Calculated properties

r2SCANh run on NaScAsPO7 in P1, no. 1 (remark: doubtful: it includes the strain energy of another functional's geometry) finished: enthalpy of mixing ΔH_mix from the C2 end members NaScAs2O7 and NaScP2O7 = 2.390 meV atom⁻¹